First-principles data

The (110) surface of Y3Au3Sb4 (space group I-43d) (ending in half a plane of Sb over YAu, from the bulk band edges) was studied in r2SCAN meta-GGA, where its VBM depth below vacuum equals 4.9 eV.